SiH2(CH3)2 adsorbed on W(110) was studied in rev-vdW-DF2, where its minimum bond length from adsorbed-species silicon to surface tungsten equals 2.60 Å, its minimum bond length from adsorbed-species hydrogen to surface tungsten equals 1.81 Å, its d_max(C-Si) within the adsorbate equals 1.91 Å and its length of the Si–H bond in the adsorbed state equals 1.75 Å.